| Crystal | Symmetry | Method | Mean electron mass [electron masses] |
|---|---|---|---|
| triclinic Pb2HIO6 | P1 | DFT-r2SCAN | 1.10 |
| Cs2PbCu2Br6 | C2/m | r2SCAN+rVV10 | 0.33 |
| C7H5NO5Sr | P-1 | r2SCAN+rVV10 | 11.00 |
| cristobalite-like GeSe2 | I-42d | r2SCAN+rVV10 | 0.65 |
| tetragonal Bi2WO6 | P42/mnm | DFT-r2SCAN | 0.62 |
| hexagonal CsMgI3 | P63/mmc | r2SCAN+rVV10 | 0.54 |
| Bi2O3 | P63mc | DFT-r2SCAN | 0.44 |
| tetragonal Rb2KZnBr5 | I4/mcm | r2SCAN+rVV10 | 0.40 |
| triclinic (C8H12N2)(C2H2O4) | P-1 | r2SCAN+rVV10 | 4.80 |
| 4M-YSeF | - | DFT-r2SCAN | 1.00 |
| orthorhombic SrLaCuTe3 | Pnma | r2SCAN+rVV10 | 0.61 |
| triclinic BaY2Si2O7F2 | P-1 | DFT-r2SCAN | 1.10 |
| orthorhombic Th3WN6 | Cmc21 | DFT-r2SCAN | 2.10 |
| triclinic C5H6Br2S5 | P-1 | r2SCAN+rVV10 | 1.00 |
| monoclinic RbCoScCl6 | C2 | r2SCAN+U+rVV10 | 25.00 |
| tetragonal Ba4Fe3MoO12 | P4/mmm | r2SCAN+U | 0.91 |